DFT results

zinc-blende gallium arsenide, substitutional W impurity at the Ga site, charge +1, spin 1, about Td symmetry, nucleus: W with 4 As at 2.46 Å, part of the defect and with the most spin by DD-PBE0 on HSE06 geometries => net spin on the atom (in its Voronoi cell) 1.531 electrons
cubic trimolybdenum silicide (space group Pm-3n, #223), substitutional Au impurity at the Si site by RPBE on r²SCAN geometries (remark: not checked against measurements) => solution energy (against bulk Au and bulk Si) 1.89 eV
the gas-phase dissociative ionization e⁻ + Cu(nacnac)(C2H4) → Cu(nacnac) + C2H4⁺ + 2 e⁻, nacnac: N,N'-dimethyl-2,4-pentanediiminato by PBE0-D3(BJ)//ωB97X-D3(BJ) (remark: not checked against measurements) => thermochemical threshold energy at 0 K 11.63 eV
reaction MoH2(EtCp)2* → MoH(EtCp)2* + H* on Mo(110) precovered with 9.1 H per nm², 1.75 nm² cell by rev-vdW-DF2 => Mo-H distance in the transition state (breaking bond) 2.48 Å, magnitude of the transition state's imaginary frequency (rigid slab) 129 cm-1, net Bader charge on the adsorbate in the transition state -1.56 e, zero-point correction to the forward barrier -0.07 eV